First-principles data

ordered Hf0.5Zr0.5O2 in Pc, Rh substituting for Hf, polar orthorhombic phase, Hf and Zr in alternate (001) planes, charge +1, spin 1, about C1 symmetry, nucleus: Hf with 7 O at 2.02 to 2.40 Å, 3.43 Å from the atom with the most spin
functional: r²SCAN on HSE06 geometries
remark: hardly checked against measurements for such a metal; the isotropic part lacks core polarization
isotropic ¹⁷⁷Hf hyperfine coupling a: 3.39 MHz
axial ¹⁷⁷Hf hyperfine coupling b (A∥ = a + 2b): 0.59 MHz

baddeleyite-type HfO2, S substituting for O paired with Ti substituting for Hf, charge +1, spin 1/2, on the O site with 3 Hf at a mean 2.08 Å, about C1 symmetry, nucleus: Hf with 6 O at 2.07 to 2.19 Å and 1 S at 2.49 Å, 2.49 Å from the atom with the most spin
functional: PBEsol on HSE06 geometries
remark: this charge is never the stable one; the isotropic part lacks core polarization
isotropic ¹⁷⁷Hf hyperfine coupling a: -7.84 MHz
axial ¹⁷⁷Hf hyperfine coupling b (A∥ = a + 2b): -0.48 MHz